First-principles data

| Crystal | Symmetry | System | Functional | Remark | Substitution energy [eV] |
|---|---|---|---|---|---|
| W2MoReS8 | Imm2 | point defect Ta_W, 1 in 4 | MACE-MPA-0 (machine-learned potential) | doubtful: it includes the strain energy of another functional's geometry | -0.1 |